Q: What does RPBE give for Al (space group Fm-3m) (in uniaxial strain normal to (111), lateral lattice held) (remark: not checked against measurements; in r2SCAN an instability sets in before the peak)?
A: The theoretical strength in uniaxial strain, taken at the first true-stress peak is 10.5 GPa and the engineering tensile strain at peak stress is 27 %.

Q: What does B2GP-PLYP-D3(BJ)//ωB97X-D3(BJ) give for the SnH3⁻ + F dissociation channel of electron attachment to an isolated SnH3F molecule (remark: not checked against measurements)?
A: The thermodynamic threshold energy at 0 K is 3.18 eV.

Q: What does optB88-vdW//rev-vdW-DF2 give for the dissociation of adsorbed CH3CH into adsorbed CH3C and H on Ni(111) (remark: the same calculation in rev-vdW-DF2 missed its lab check)?
A: The activation energy from the adsorbed reactant is 0.18 eV.

Q: What does rev-vdW-DF2 give for epsilon-Ti2N (remark: not checked against measurements)?
A: The free energy of formation at 200 °C from solid titanium and N2 gas at 1 bar, with harmonic phonons is -1.258 eV atom⁻¹, the free energy of formation at 300 °C from solid titanium and N2 gas at 1 bar, with harmonic phonons is -1.222 eV atom⁻¹ and the free energy of formation at 400 °C from solid titanium and N2 gas at 1 bar, with harmonic phonons is -1.187 eV atom⁻¹.

Task: estimate the r2SCAN+rVV10//rev-vdW-DF2 result for SiI3CH2CHCH2/NiSi(111) with mixed Ni/Si termination (remark: the same calculation in rev-vdW-DF2 missed its lab check).
Answer: chemisorption or physisorption energy (negative if bound) -2.14 eV and ΔE_form (ref. CH4(g), SiH4(g), HI(g), H2(g)) -1.07 eV

Q: What does binary-encounter-Bethe (BEB) theory on Hartree-Fock orbitals with an ωB97M-V threshold give for gaseous TiCl3(OtBu) (name: (tert-butoxo)trichlorotitanium) (remark: not checked against measurements; Hartree-Fock's electronic state may differ from DFT's)?
A: The total ionisation cross section σ_ion for 12 eV electrons is 0.356 Å², the total ionisation cross section σ_ion for 15 eV electrons is 2.10 Å², the total ionisation cross section σ_ion for 20 eV electrons is 7.42 Å², the total ionisation cross section σ_ion for 30 eV electrons is 15.1 Å², the total ionisation cross section σ_ion for 50 eV electrons is 21.7 Å² and the total ionisation cross section σ_ion for 70 eV electrons is 23.3 Å².

Task: estimate the r2SCAN molecular dynamics result for a recoil event initiated on the oxygen sublattice of SiO2 (α-quartz structure, bonded to 2 Si, 180-atom cell at 0 K, kicked about 3° off [000-1], 45° from pointing at a bonded neighbour, on a line that passes 1.2 Å from the Si atom 1.1 Å ahead, one trajectory after a recoil of 20.6 eV).
Answer: potential energy increase ΔU with respect to the ideal lattice after 2.9 fs 2.71 eV, potential energy increase ΔU with respect to the ideal lattice after 3.67 fs 3.91 eV, potential energy increase ΔU with respect to the ideal lattice after 6.14 fs 5.30 eV, potential energy increase ΔU with respect to the ideal lattice after 8.76 fs 5.63 eV, potential energy increase ΔU with respect to the ideal lattice after 12.53 fs 8.41 eV and potential energy increase ΔU with respect to the ideal lattice after 19.43 fs 11.45 eV

Q: What does HSE06-D3//r2SCAN+rVV10 give for adsorption system of MoO2Cl2 on hydroxylated Y2O3(111) (bixbyite), 3.1 bridging OH nm^-2 (coverage 0.52 per nm², intact) (remark: not checked against measurements; at best metastable, as a reacted form is lower in r2SCAN+rVV10)?
A: The E_slab+ads − E_slab − E_ads,free is -3.11 eV.

Q: What does r2SCAN-D4//ωB97X-D3(BJ) give for the gas-phase dissociation Se(vinyl)2 → Se(vinyl) + C2H3 (remark: not checked against measurements)?
A: The bond dissociation energy at 0 K is 2.83 eV.

Q: What does r2SCAN ΔSCF give for a Zn atom (neighbours O at 1.98, 1.99 and 2.13 Å; H at 1.63 Å; nearest metal Ga at 2.97 Å; 1.63 Å from the defect) at interstitial H (charge -1; as H on metal; nearest metals Zn at 1.6 Å, Ga at 1.8 Å, Zn at 2.8 Å, Zn at 2.9 Å and Ga at 2.9 Å) in amorphous mixed oxide of indium, gallium and zinc in the atomic proportions 1:3:2 (remark: not checked against measurements; a learned potential made the glass; usually not the lowest form at this charge; without the cell's charged background, about 0.2 eV higher per unit of positive charge)?
A: The Zn 2p core-level shift (CLS) from the mean Zn binding energy in the pristine film is 0.00 eV.

Task: estimate the rev-vdW-DF2 with spin-orbit coupling result for a 3-layer stack of InSe in AbbA BaaB AbbA stacking (sites lettered from the bottom, anions in capitals) (remark: not checked against measurements).
Answer: V_2 − V_1 (mean electrostatic potential at each layer's atoms, layers numbered from the bottom) 16.6 mV and V_3 − V_2 (mean electrostatic potential at each layer's atoms, layers numbered from the bottom) -16.6 mV

Task: estimate the r2SCAN+rVV10 result for single Sr atom on freestanding pristine monolayer 1T-SnS2 (at its deepest site).
Answer: atom-to-midplane distance of the sheet 0.70 Å, Bader effective charge of Sr, positive for electron loss 1.50 e, Hirshfeld spin moment of Sr 0.00 μB, spin moment of the whole cell (N↑ − N↓) 0 μB and minimum Sr–S separation 2.77 Å

Task: estimate the HSE06 (relaxed in HSE06) result for O at an interstitial site in amorphous In-Ga-Zn oxide (In:Ga:Zn = 2:1:2 at. ratio) (at a site where it rests at charge 0 as a peroxide ion, with O bonded to Zn at 2.10 Å, In at 2.20 Å, In at 2.21 Å, and O bonded to In at 2.28 Å, In at 2.41 Å, In at 2.51 Å) (remark: a learned potential made the glass; not checked against measurements, and a related check on crystals missed; one site in one model).
Answer: (-/0) thermodynamic transition level below the conduction band edge 0.53 eV, (2-/-) thermodynamic transition level below the conduction band edge 1.31 eV, (2-/0) thermodynamic transition level above the valence band edge 1.53 eV, (-/0) thermodynamic transition level above the valence band edge 1.92 eV and (2-/-) thermodynamic transition level above the valence band edge 1.14 eV

Task: estimate the r2SCAN-D4//ωB97X-D3(BJ) result for the gas-phase dissociative ionization e⁻ + HfCp2(OMe) → HfCp(OMe) + Cp⁺ + 2 e⁻ (remark: not checked against measurements).
Answer: thermodynamic threshold energy at 0 K 12.57 eV

Task: estimate the G₀W₀@r2SCAN + r2SCAN relaxation energies result for gallium-site nickel in monoclinic Ga2O3 (on the 4i site with 6 O neighbours at a mean 2.00 Å) (remark: less sure for a partly filled d or f shell; the host's gap may be too narrow; not converged with the cell's size; not checked against measurements).
Answer: (0/+) thermodynamic transition level above the valence band edge 1.84 eV

Q: What does ωB97M-V//PBE0-D3(BJ) give for gaseous [Mo(OEt)4]2 (remark: a ground state's spin is unsure)?
A: The energy of the broken-symmetry singlet relative to the quintet is 17.8 kJ/mol.

Q: What does RPBE//rev-vdW-DF2 give for the reaction CoCp(CO)2(g) + 4 SiH3Cl(g) → CoSi2(s) + 2 SiCl2(g) + 5/2 C2H2(g) + 2 CO(g) + 6 H2(g) (remark: this method missed its lab check, putting depositions too far uphill)?
A: The ΔE_elec of reaction is 7.63 eV, the free energy change of the reaction at 200 °C, 1 bar of each gas is 2.24 eV, the free energy change of the reaction at 300 °C, 1 bar of each gas is 1.25 eV and the free energy change of the reaction at 400 °C, 1 bar of each gas is 0.25 eV.

Task: estimate the r2SCAN+rVV10 result for the band of the O-H stretch of hydrogen-bonded OH bonded to two Al (the 3rd highest in wavenumber of 3 such; one mode per cell) at the reacting site after the step O-H* + MoF6 → O-MoF5* + HF on hydroxylated α-Al2O3(0001) slab bearing 15.3 bridging OH per square nanometer of surface (1.4 nm² cell) (remark: such values missed their lab check in r2SCAN+rVV10; the product may have lower forms; rough for a hydrogen-bonded group).
Answer: 0→1 transition wavenumber (Morse oscillator estimate) 3461 cm^-1

Task: estimate the HSE06-D3//r2SCAN+rVV10 result for HfCl4 adsorbed at bare 4H-SiC (11-20) (coverage 0.93 per nm², intact) (remark: the same calculation in r2SCAN+rVV10 missed its lab check).
Answer: E_slab+ads − E_slab − E_ads,free -3.49 eV

Task: estimate the PBEsol on HSE06 geometries result for oxygen-site nitrogen in zircon-type HfSiO4 (charge +3, spin 1, about C1 symmetry, nucleus: O with 1 Si at 1.63 Å and 2 Hf at 2.10 to 2.34 Å, 2.69 Å from the atom with the most spin) (remark: this charge is never the stable one; a lower, rearranged state exists).
Answer: ¹⁷O isotropic hyperfine coupling constant -4.41 MHz, ¹⁷O anisotropic hfi parameter (A∥ − a)/2 -2.72 MHz, oxygen-17 quadrupole coupling constant (QCC) -2.69 MHz and spin density integrated over the atom's Voronoi cell 0.032 electrons

Q: What does CCSD(T)//ωB97X-D3(BJ) give for gas-phase dissociative attachment (e + InCl(OH) → OH⁻ + InCl) (remark: not checked against measurements)?
A: The thermodynamic threshold energy at 0 K is -0.19 eV.

Task: estimate the DD-PBE0 result for nitrogen substituting for oxygen in amorphous indium gallium zinc oxide (In:Ga:Zn = 1:1:2) (at an O site originally bonded to In at 2.04 Å, Zn at 2.07 Å, Zn at 2.10 Å, In at 2.17 Å) (remark: a learned potential made the glass; not checked against measurements, and a related check on crystals missed; one site in one model).
Answer: energy of the oxygen vacancy filling reaction with half a molecule of N2 (defect charge 0 unfilled and -1 filled, Fermi level at the conduction band minimum, negative if favoured) 0.42 eV and energy of the oxygen vacancy filling reaction with half a molecule of N2 (defect charge +2 unfilled and -1 filled, Fermi level at the conduction band minimum, negative if favoured) -1.75 eV

Task: estimate the ωB97X-D3(BJ) result for the prereaction complex for the ligand exchange GaF3(g) + Al(CH3)2Cl(g) → GaClF2(g) + Al(CH3)2F(g) (singlet).
Answer: r(Ga–F) of the scissile bond 1.98 Å, MBO of the Ga–F bond that breaks in the reaction 0.40, r(Al–Cl) of the scissile bond 2.09 Å, MBO of the Al–Cl bond that breaks in the reaction 1.21, gallium–chlorine distance for the bond that the reaction forms 4.15 Å and MBO(Ga–Cl) for the bond formed during the reaction 0.00

Q: What does HSE06 on r2SCAN geometries give for an O atom (bonded to 2 In and 1 Zn; 3.06 Å from the defect) at interstitial H (charge +1; as a hydroxyl; nearest metals Ga at 2.4 Å, Zn at 2.6 Å, In at 2.7 Å, Ga at 2.8 Å and In at 2.9 Å) in amorphous In-Ga-Zn oxide (In:Ga:Zn = 2:2:1) (remark: such values missed their lab check; a learned potential made the glass)?
A: The C_Q(¹⁷O) is 3.48 MHz.

Q: What does r2SCAN+rVV10//rev-vdW-DF2 give for the elementary step Al(CH3)BrCl* → AlBrCl* + CH3* on Al3Sc(111) with mixed Al/Sc termination (remark: the same calculation in rev-vdW-DF2 missed its lab check)?
A: The activation energy from the adsorbed reactant is 0.84 eV and the transition-state energy relative to the gas-phase reactant is -1.08 eV.

Q: What does r2SCAN on HSE06 geometries give for Fe on Si's site in diamond cubic Si (space group Fd-3m) (charge 0, spin 2, about Cs symmetry, nucleus: Si with 3 Si at 2.34 to 2.36 Å and 1 Fe at 2.44 Å, 2.44 Å from the atom with the most spin)?
A: The spin density integrated over the atom's Voronoi cell is -0.041 electrons.

Q: What does r2SCAN + SOC give for CaCu5-type SrCu5 (space group P6/mmm) (remark: not checked against measurements)?
A: The λ_e-ph is 0.300, the λ_tr (∥ a) is 0.278, the λ_tr along the c axis is 0.327 and the ω_ln (log-averaged phonon frequency) is 13.5 meV.

Q: What does LAK on r2SCAN geometries give for an O atom (bonded to 4 Zn; 3.74 Å from the defect) at an O vacancy holding two H (charge +2; as one H on metal and a hydroxyl; the missing O was bonded to 4 Zn; nearest metals Zn at 2.1 Å, Zn at 2.2 Å, Zn at 2.3 Å, Zn at 2.8 Å and Zn at 3.7 Å) in amorphous ternary oxide containing gallium and zinc in a mole ratio of 1 to 5 (remark: such values missed their lab check; a learned potential made the glass)?
A: The C_Q(¹⁷O) is -3.05 MHz.

Task: estimate the LAK on r2SCAN geometries result for an O atom (bonded to 2 In and 2 Zn at 1.87 to 2.26 Å) in amorphous InGaZnO4 (defect-free, quenched sample 8) (remark: such values missed their lab check; a learned potential made the glass).
Answer: C_Q(¹⁷O) -1.15 MHz

Q: What does optB88-vdW//rev-vdW-DF2 give for MnP-type RhSi?
A: The formation energy is -0.71 eV atom⁻¹.
Experiment gives RhSi (P213) a formation enthalpy of -122.17 kJ/mol.

Task: estimate the TASK on r2SCAN geometries result for Bi-doped Ge (Fd-3m, 3.4×10²⁰ cm⁻³, 0.781 at.% substitutional Bi) (periodic array of neutral dopants, at the undoped r2SCAN lattice, no spin-orbit coupling, conduction band edge taken at L) (remark: not checked against measurements).
Answer: no. of mobile electrons per dopant atom 1

Task: estimate the r2SCAN with HSE06 band edges result for P on La's site in hexagonal La2O3 (space group P-3m1) (remark: r2SCAN misplaces the host's 4f levels; the host's gap may be too narrow).
Answer: (0/2+) thermodynamic transition level above the valence band edge 3.70 eV and (0/2+) thermodynamic transition level below the conduction band edge 1.58 eV